With r2SCAN molecular dynamics, we obtain for one impact of a neutral 25 eV He atom on bare monoclinic HfO2(-111) slab (normal incidence, impact parameters 0.80 Å to O (1.2 Å deep) and 1.59 Å to Hf (1.2 Å deep), slab at 0 K, depth measured from the topmost host atom, positive inward) (remark: the total energy wasn't well conserved; one trajectory, not a mean) a kinetic energy of the projectile (at 319.2 fs) of 0.10 eV. With r2SCAN molecular dynamics, we obtain for one impact of a neutral 25 eV Ne atom on Cl/Si(100)-(2×1) (two Cl per dimer, one on each atom) (normal incidence at 0 K, aimed 0.1 Å off the highest Si, the path missing an Cl 1.9 Å above the top by 0.75 Å and a top-level Si by 0.10 Å, z measured downward from the host's highest atom, negative above it) (remark: one trajectory, not a mean) a kinetic energy of the projectile (at 27.2 fs) of 9.80 eV, a kinetic energy of the projectile (at 36.2 fs) of 2.42 eV, a kinetic energy of the projectile (at 65 fs) of 2.61 eV, a kinetic energy of the projectile (at 94.9 fs) of 0.83 eV, a kinetic energy of the projectile (at 118.9 fs) of 1.00 eV and a kinetic energy of the projectile (at 160.9 fs) of 1.04 eV. With r2SCAN molecular dynamics, we obtain for one impact of a neutral 50 eV Ar atom on α-cristobalite SiO2(101) with 4.9 single silanols per nm², after adding 2.5 HCl per nm² (incident along the normal, aimed at a point 0.1 Å from the highest Si atom, on a line that passes 1.16 Å from H 0.5 Å above the top and 0.81 Å from O 0.1 Å below the top, slab at 0 K, depths below the host's highest atom, negative above it) (remark: one trajectory, not a mean) a kinetic energy of the projectile (at 0.8 fs) of 50.01 eV, a kinetic energy of the projectile (at 5 fs) of 49.97 eV, a kinetic energy of the projectile (at 9.2 fs) of 49.73 eV, a kinetic energy of the projectile (at 13.4 fs) of 48.18 eV, a kinetic energy of the projectile (at 17.6 fs) of 40.65 eV and a kinetic energy of the projectile (at 20.3 fs) of 32.62 eV.